First-principles data

Crystal  Space group  System  Method  Remark  σ (uniaxial, tension positive) [GPa]
O3-NaCoO2  R-3m  uniaxial strain ∥ [1-100]: +2.4%, transverse dimensions constant  r²SCAN  -  8.248
InCuO  Aem2  uniaxial strain ∥ [100]: -1.5%, transverse dimensions constant  GGA-PBEsol  doubtful  -1.292
HfF2I2  Cmmm  uniaxial strain ∥ [100]: +1.6%, transverse dimensions constant  PBE+D3(BJ)  -  2.029
NiCu4  R-3m  +2.4% uniaxial strain along [0001], other dimensions held  GGA-PBEsol  doubtful  7.246
AuAgSn3  C2  uniaxial strain ε = +3% along [100]  SevenNet-l3i5 (machine-learned potential)  -  0.586
MgTiCo6C2  P4/mmm  uniaxial strain ε = -2% along [100]  GGA-PBEsol  -  -8.454
SnGeSi14  P-42m  uniaxial strain ∥ [001]: +4.5%, transverse dimensions constant  r²SCAN  -  6.720
CuRu2P2I2  F-43m  uniaxial strain ∥ [111]: +1%, transverse dimensions constant  GGA-PBE  doubtful  1.026
SnGe3Si2N8  Pm  uniaxial strain ∥ [010]: +1.6%, transverse dimensions constant  GGA-PBEsol  -  6.175
SnGeSi2O8  P1  +0.75% uniaxial strain along [001]  rigid-ion Morse (force field)  doubtful  0.246
Ba2PbSn3O9  P4/mmm  uniaxial strain ∥ [100]: +3%, transverse dimensions constant  r²SCAN  -  7.553
YGa2  P6/mmm  uniaxial strain ε = +3% along [0001]  r²SCAN  doubtful: two programs disagree under PBEsol  3.710
Sr2CuO2Br2  I4/mmm  +2.25% uniaxial strain along [001], other dimensions held  PBE+D3(BJ)  doubtful  0.555
Pt2SSe3  P2/m  -1.5% uniaxial strain along [010]  GFN1-xTB (tight binding)  -  -0.064
TaNi3Cu3Ga  Pmmm  uniaxial strain ε = -0.8% along [100]  GGA-PBEsol  doubtful  -0.254
Ga6SbBi5  Cm  uniaxial strain ε = -1.5% along [010]  BLYP  -  -0.705
Ge2BiGaTe5  P3m1  uniaxial strain ε = +2% along [1-100]  rev-vdW-DF2  -  0.476
PbRe2O6  R-3m  +2.4% uniaxial strain along [0001]  GGA-PBE  -  8.623
Ag3Cu9Sn4  Pm  uniaxial strain ε = +3% along [001]  RPBE  -  1.731
willemite-II Si3N4  I-43d  +2.4% uniaxial strain along [111], other dimensions held  GGA-PBE  -  12.06
Pb2ZrSnO6  R3m  uniaxial strain ∥ [0001]: -2.25%, transverse dimensions constant  GGA-PBE  -  -4.397
RbGaCuN2  P-4m2  +3% uniaxial strain along [001]  LDA  doubtful  2.306
wurtzite CuI  P63mc  uniaxial strain ∥ [0001]: +3%, transverse dimensions constant  AM05  doubtful  2.260
Cu2O  R-3m  uniaxial strain ∥ [1-100]: +2.4%, transverse dimensions constant  GGA-PBEsol  -  2.350